DFT results

AuCoTh (P6₃/mmc); PET-OMat-S (machine-learned potential) (remark: doubtful: the cell and its end members may not have kept one structure); energy relative to the composition-weighted average of ThAu₂ and ThCo₂ in their P6/mmm forms 158.7 meV per atom